First-principles data

amorphous InGaZnO4, O atom (bonded to 2 Ga and 2 Zn at 1.86 to 2.15 Å), defect-free, quenched sample 1; r2SCAN with semicore states (remark: such values missed their lab check; a learned potential made the glass); ¹⁷O quadrupole coupling C_Q (eQV_zz/h) -3.18 MHz